DFT results

Task: estimate the r2SCAN+rVV10 result for SiMe4 adsorbed on bare Pd(111) (molecular adsorption, coverage 0.95 nm⁻²).
Answer: d_min(H_ads-Pd_surf) 2.13 Å and largest change in carbon-hydrogen bond length on adsorption 0.019 Å